DFT results

crystal  space group  theory  remark  ΔHf [eV atom⁻¹]  experimental value
L12 SnNi3  Pm-3m  hybrid DFT (HSE06)  -  -0.2  SnNi3 (LT, P63/mmc): formation enthalpy = -99.6 kJ/mol (298 K, nominal composition Ni0.74Sn0.26, tin solution calorimetry)
MnRhAu  P4/nmm  rMS-RPBEl  doubtful: it includes the strain energy of another functional's geometry  -0.2  -
Hf2RuPdP2  I-42d  hybrid DFT (HSE06)  -  -1.0  -
AgAl2Te4  P-42m  rMS-RPBEl  -  -0.3  -
Y2Pt4ZnAl3  P-4m2  SevenNet-0 (machine-learned potential)  -  -1.1  -
MoCo5PtAl  Amm2  rSCAN  doubtful: it includes the strain energy of another functional's geometry  0.0  -
Ti6InSn  Pmm2  PET-OMAD-S (machine-learned potential)  -  -0.3  -
La2SiBr2  R-3m  rVV10  -  -1.6  -